{"formula": "Na2MgSiS4", "sg": "Pc", "xc": "r2SCAN+rVV10", "bulk modulus B [GPa]": 26}